Calculated properties

Zn₂MgSTeSe (C2) by HISS (remark: doubtful: it includes the strain energy of another functional's geometry) → ΔH_mix relative to MgZn₂SSe₂ (Imm2) and MgZn₂STe₂ (Imm2) 8.685 meV/atom